When the tantalum-sulfur pair (Ta_Hf–S_O) in monoclinic HfO2 (charge 0, spin 1/2, on the O site with 3 Hf at a mean 2.08 Å, about C1 symmetry, nucleus: Hf with 6 O at 2.04 to 2.34 Å and 1 S at 2.38 Å, 4.43 Å from the atom with the most spin) is calculated with r²SCAN on HSE06 geometries (remark: hardly checked against measurements for such a metal; the isotropic part lacks core polarization), the A_iso(¹⁷⁷Hf) is 21.4 MHz and the dipolar ¹⁷⁷Hf hyperfine coupling constant T (A∥ = a_iso + 2T) is 1.06 MHz.